{"formula": "KNiPaTe₃", "sg": "No. 11", "xc": "r2SCAN+rVV10", "occupied Pa 5f band centre relative to EF [eV]": -1.59, "Te 5s orbital occupancy per atom": 1.7, "occupied Te 5s band centre relative to EF [eV]": -11.39, "Te 5p orbital occupancy per atom": 4.4, "occupied Te 5p band centre relative to EF [eV]": -3.08}
{"formula": "AlCr₂Te₄", "sg": "No. 227", "xc": "r2SCAN+rVV10", "occupied Te 5p band centre relative to EF [eV]": -3.49}
{"formula": "HfCr₂CP", "sg": "No. 63", "xc": "DFT (r2SCAN)", "occupied P 3p band centre relative to EF [eV]": -5.37}
{"formula": "CrNb₄C₂S₄", "sg": "No. 10", "xc": "DFT (r2SCAN)", "occupied S 3p band centre relative to EF [eV]": -4.55}